First-principles data

Q: What does r²SCAN give for substitutional Bi on the Ge site (Bi_{Ge}) in Ge2 Ir1 Ni1 Si2 [R-3m] (1 in 8)?
A: The substitution energy is 1.73 eV.